First-principles data

At the r²SCAN+rVV10 level, CsAuNpTe3 in Cmcm shows an EFG tensor eigenvalue Vzz for Cs of 3.89 ×10²¹ V/m², a Cs-site field-gradient asymmetry parameter of 0.36, a magnitude of the Cs quadrupole coupling constant of 0.323 MHz and a highest nuclear quadrupole resonance frequency of cesium of 0.068 MHz.